Simulation summary

amorphous InGaZnO_x (In/Ga/Zn molar ratio 3/2/1), O atom (bonded to 2 In and 2 Ga; 3.78 Å from the defect) at interstitial H (charge +1; as a hydroxyl; nearest metals Ga at 2.5 Å, In at 2.6 Å, In at 2.8 Å, In at 3.1 Å and In at 3.3 Å) by r2SCAN (remark: not checked against measurements; a learned potential made the glass; without the cell's charged background, about 0.2 eV higher per unit of positive charge; with the core hole its sign may differ) => initial-state ΔBE(O 1s) vs. the O mean in the defect-free film 1.10 eV, initial-state O 1s core-level binding energy shift relative to the same atom in the defect-free structure 0.36 eV
amorphous Ga-Zn-O with Ga:Zn = 1:2, O atom (bonded to 3 Zn; 3.69 Å from the defect) at interstitial H (charge -1; as a hydroxyl; nearest metals Zn at 2.5 Å, Ga at 2.5 Å, Zn at 2.6 Å, Zn at 2.7 Å and Zn at 3.0 Å) by r2SCAN (remark: not checked against measurements; a learned potential made the glass; metals trap two of the electrons, and in HSE06 such forms are almost never as stable as charge +1; includes a lasting rearrangement of the glass; without the cell's charged background, about 0.2 eV higher per unit of positive charge; with the core hole its sign may differ) => initial-state ΔBE(O 1s) vs. the O mean in the defect-free film -0.36 eV, initial-state O 1s core-level binding energy shift relative to the same atom in the defect-free structure 0.12 eV
amorphous InGaZnO_x (In/Ga/Zn molar ratio 10/1/1), O atom (bonded to 3 In and 1 Ga; to 2 In and 1 Ga without the defect; 2.65 Å from the defect) at interstitial H (charge -1; as H on metal; nearest metals In at 1.9 Å, In at 2.2 Å, Ga at 2.9 Å, Zn at 2.9 Å and In at 3.1 Å) by r2SCAN (remark: not checked against measurements; a learned potential made the glass; usually not the lowest form at this charge; without the cell's charged background, about 0.2 eV higher per unit of positive charge; with the core hole its sign may differ) => initial-state ΔBE(O 1s) vs. the O mean in the defect-free film 0.18 eV, initial-state O 1s core-level binding energy shift relative to the same atom in the defect-free structure 0.07 eV
amorphous Ga-Zn-O with Ga:Zn = 1:1, O atom (bonded to 2 Ga and 1 Zn; 3.64 Å from the defect) at an O vacancy holding two H (charge +2; as one H on metal and a hydroxyl; the missing O was bonded to 2 Ga and 1 Zn; nearest metals Ga at 1.5 Å, Zn at 2.4 Å, Ga at 2.5 Å, Zn at 3.1 Å and Zn at 3.3 Å) by r2SCAN (remark: not checked against measurements; a learned potential made the glass; without the cell's charged background, about 0.2 eV higher per unit of positive charge; with the core hole its sign may differ) => initial-state ΔBE(O 1s) vs. the O mean in the defect-free film 0.25 eV, initial-state O 1s core-level binding energy shift relative to the same atom in the defect-free structure -0.03 eV